The reaction Ga* + F* + iPrOH(g) → Ga(OiPr)* + HF(g) at a top Ga atom (originally bonded to 3 F and 2 O) on fluorinated β-Ga₂O₃ (010) surface with an F coverage of 11.6 nm⁻² (simulation cell with a 1.37 nm² cross-section parallel to the surface) was studied in HSE06-D3(BJ)//r2SCAN+rVV10 (remark: not checked against measurements; the surface is metastable, as it has a lower form), where its ligand-uptake reaction energy equals -0.52 eV. Within DFT-r2SCAN, an O atom (bonded to 1 Ga and 3 Zn; 3.79 Å from the defect) at interstitial H (charge +1; as a hydroxyl; nearest metals In at 2.6 Å, In at 2.6 Å, Zn at 2.8 Å, In at 2.8 Å and Zn at 3.0 Å) in a-InGaZnO₄ (low density, 4.75 g/cc) (remark: such values missed their lab check; a learned potential made the glass) is found to have a ¹⁷O NMR quadrupolar coupling parameter C_Q of 1.33 MHz and a η_Q of 0.86.